Crystal  System  Functional  Remark  Total in-plane IR intensity per cell (both components added) [km/mol]
(101) surface of low cristobalite (SiO₂) carrying 2.4 Me3SiO and 2.4 OH groups per nm²  band of the antisymmetric Si-C stretch of CH3 bonded to Si (mixed with the rock of CH3 bonded to Si; 3 modes per cell), computational cell 1.6 nm² in area  DFT-PBEsol  not checked against measurements; one of several forms of this termination; less sure, as it couples to atoms that were held; rough, from few k-points  58